Zr3RuFe2 [P4/mmm] by PBEsol => E_form -0.36 eV/atom